DFT results

ωB97M-V/SMD//B3LYP-D4 with 12 explicit outer waters and a learned potential's vibrations run on the aqueous conversion of [CoF5(OH)]³⁻ (octahedral, quintet) to [CoF5(OH)]³⁻ (octahedral, singlet) (remark: not checked against measurements; unsure by about 10 kJ/mol; a species may have a lower form) finished: ΔG°(25 °C) = 2.0 kJ mol⁻¹
r²SCAN run on a-InGaO (In:Ga = 1:2), Ga atom (neighbours O at 1.84, 1.87, 1.88 and 1.89 Å; nearest metal In at 2.95 Å; 4.27 Å from the defect) at an O vacancy (charge +1; the missing O was bonded to 1 In and 2 Ga; nearest metals Ga at 1.5 Å, Ga at 1.9 Å, In at 2.4 Å, Ga at 3.5 Å and Ga at 3.5 Å) (remark: a learned potential made the glass; this form is never the stable one in HSE06) finished: Ns↑ − Ns↓ in the atom's PAW sphere = 0.007 electrons, α minus β p-electron population in the atom's PAW sphere = 0.007 electrons, nd↑ − nd↓ in the atom's PAW sphere = 0.001 electrons